| crystal | case | method | remark | ΔEB(Si 2p) relative to the same atom in the defect-free system [eV] |
|---|---|---|---|---|
| model structure 2 for the SiO2-on-Si(111) system | Si atom (bonded to 3 Si at 2.36 to 2.37 Å; 0.0 Å from the defect's centre; 0.6 Å into the Si from the interface) at a Si dangling bond (backed by three Si, a centre of the Pb family) (charge -1; 0.6 Å into the Si from the interface) in a stack | HSE06 ΔSCF | atoms' shifts narrowly missed their lab check; one small model of the interface; the frozen core made Si's shifts 12% too large in test molecules | -1.51 |